With TASK, we obtain for an O vacancy near the interface of amorphous SiO2 on amorphous InGaZnO4 (2.2 Å into the amorphous InGaZnO4 from interface 1) (remark: one site in one model; a metastable level in HSE06; the glass itself may hold the carrier; a lower structure may be missing; the same calculation in HSE06 missed its lab check) a thermodynamic transition level ε(+2/+1) relative to the valence band maximum of amorphous InGaZnO4 of 2.26 eV.